- MoCl6 (P-31m), at 0.5 GPa: rev-vdW-DF2 (remark: doubtful) harmonic average of the effective mass of holes over crystal directions 0.686 m_0
- CuCd2GaS4 (I-42m), ε_[001] = -1.5%, uniaxial: GLLB-SC harmonic average of the effective mass of holes over crystal directions 0.814 m_0
- Mg3Zn3S5Se (P1), +1.2% uniaxial strain along [100]: DFT-PBEsol harmonic average of the effective mass of holes over crystal directions 0.528 m_0, strain energy 0.567 meV per atom, applied uniaxial stress (σ > 0 for tension) 0.767 GPa
- C12H6N2O2S2 (P21/c), at 6 GPa: rVV10 harmonic average of the effective mass of holes over crystal directions 1.539 m_0
- CsNaPdSe2 (Imm2): DFT (LDA) harmonic average of the effective mass of holes over crystal directions 0.686 m_0
- RbCdCl2Br (P4/mmm): BLYP harmonic average of the effective mass of holes over crystal directions 1.579 m_0, G_Hill 11.46 GPa, Hill-averaged Young's modulus 29.92 GPa, elastic constant C11 47.59 GPa, elastic constant C12 16.26 GPa
- C17H22O5S (P1), at 3 GPa: r2SCAN+D3(BJ) (remark: doubtful) harmonic average of the effective mass of holes over crystal directions 3.522 m_0
- Sc3Ga2Al2N7 (R3m), ε_[11-20] = -1.2%, uniaxial: DFT-PBEsol harmonic average of the effective mass of holes over crystal directions 0.604 m_0, strain energy 1.762 meV per atom, applied uniaxial stress (σ > 0 for tension) -4.831 GPa
- Li3VO4 (lithium orthovanadate) (P2/c), ε_[010] = -1%, uniaxial: DFT-r2SCAN harmonic average of the effective mass of holes over crystal directions 1.433 m_0, strain energy 0.613 meV per atom, applied uniaxial stress (σ > 0 for tension) -1.798 GPa
- Be2Si2PAs3 (C2): TPSS harmonic average of the effective mass of holes over crystal directions 0.269 m_0, median photon energy hν for optical transitions 4.605 eV
- CH2As4 (P1): DFT (LDA) harmonic average of the effective mass of holes over crystal directions 0.931 m_0
- Ni2Se3 (Cmcm): DFT-r2SCAN (remark: doubtful) harmonic average of the effective mass of holes over crystal directions 2.627 m_0
- monoclinic AgCNS: DFT-r2SCAN harmonic average of the effective mass of holes over crystal directions 1.358 m_0
- HgN3 (mercurous azide) (P21/c), at 2 GPa: optB88-vdW harmonic average of the effective mass of holes over crystal directions 0.689 m_0
- Cd3SnTe3S (Cm): DFT-PBEsol harmonic average of the effective mass of holes over crystal directions 0.365 m_0
- C6H18Si2Po (C2/c): rVV10 harmonic average of the effective mass of holes over crystal directions 2.546 m_0, G_Hill 3.60 GPa, Hill-averaged Young's modulus 9.61 GPa, Poisson's ratio (Hill) 0.334
- Hg4As3P5 (P1): DFT-PBEsol (remark: doubtful) harmonic average of the effective mass of holes over crystal directions 0.487 m_0
- Cs2Sr2AsSb (P4mm): DFT-r2SCAN harmonic average of the effective mass of holes over crystal directions 1.183 m_0, G_Hill 7.87 GPa, Hill-averaged Young's modulus 20.50 GPa, elastic constant C11 34.32 GPa, elastic constant C12 5.30 GPa
- Cd2SO4 (P2/c): rev-vdW-DF2 harmonic average of the effective mass of holes over crystal directions 0.531 m_0
- 2H-tungsten ditelluride (P63/mmc), at 1 GPa: DFT (LDA) (remark: doubtful) harmonic average of the effective mass of holes over crystal directions 1.268 m_0
- LiCa2AgCl6 (R3): LAK (remark: doubtful) harmonic average of the effective mass of holes over crystal directions 4.035 m_0
- CrMn2Cl6 (C2/m): r2SCAN+rVV10 harmonic average of the effective mass of holes over crystal directions 3.706 m_0, highest spin magnetic moment among all atomic sites 4.527 Bohr magnetons
- carbon dioxide phase III, at 2 GPa: EV93 harmonic average of the effective mass of holes over crystal directions 2.743 m_0
- AlSbSSe3 (P1): TASK (remark: doubtful) harmonic average of the effective mass of holes over crystal directions 1.473 m_0
- Na2H2Te (C2/c): DFT-HSE06 (remark: doubtful) harmonic average of the effective mass of holes over crystal directions 1.263 m_0
- Sr2CaNBi (P4/mmm): HSEsol harmonic average of the effective mass of holes over crystal directions 0.158 m_0
- Sc2InAlN4 (Cm): DFT-PBEsol harmonic average of the effective mass of holes over crystal directions 0.519 m_0, G_Hill 133.5 GPa, Hill-averaged Young's modulus 330.1 GPa, Poisson's ratio (Hill) 0.236, longitudinal wave speed c_L in a polycrystal 8.381 km/s
- C34H44 (P-1): r2SCAN+rVV10 (remark: doubtful: the cell isn't fully relaxed) harmonic average of the effective mass of holes over crystal directions 6.880 m_0
- NS3F (Pc): HSE06+D3 (remark: doubtful) harmonic average of the effective mass of holes over crystal directions 2.791 m_0
- Ba3HfTi2O9 (Amm2), (010) plane strained biaxially by -2.25%, remaining dimensions unchanged: DFT-r2SCAN harmonic average of the effective mass of holes over crystal directions 1.274 m_0, direction-averaged in-plane stress σ_ip (positive for tension) -9.498 GPa
- C6H10N4O (P-1): EV93 (remark: doubtful) harmonic average of the effective mass of holes over crystal directions 5.727 m_0
- CS2 (Pbcn): DFT (LDA) harmonic average of the effective mass of holes over crystal directions 1.480 m_0